Computed values

Crystal; Symmetry; Case; Theory; Remark; Highest optical phonon frequency at Γ [cm⁻¹]
TaSi2; Cmcm; -; CHGNet 0.3.0 (machine-learned potential); without LO-TO splitting; 394
ZrPd2Ag; I4/mmm; -; DFT (PBEsol); without LO-TO splitting; 192
SrCu2SiAs; I4mm, No. 107; -; PET-OMAD-S (machine-learned potential); without LO-TO splitting; 326
4H hexagonal Ag; -; biaxial ε∥ = +1%, (0001) plane; optB88-vdW; without LO-TO splitting; 183
CuAsS; P-3m1, No. 164; biaxial ε∥ = -0.8%, (10-10) plane; MACE-MPA-0 (machine-learned potential); without LO-TO splitting; 307
AcHgO6I; P312; +3% biaxial strain in the (0001) plane; DFT (r2SCAN); without LO-TO splitting; 688
HfZrO4; I-4m2, No. 119; biaxial ε∥ = -0.75%, (001) plane; DFT (r2SCAN); without LO-TO splitting; 663
LiZrIrSn; F-43m, No. 216; -; DFT (r2SCAN); without LO-TO splitting; 376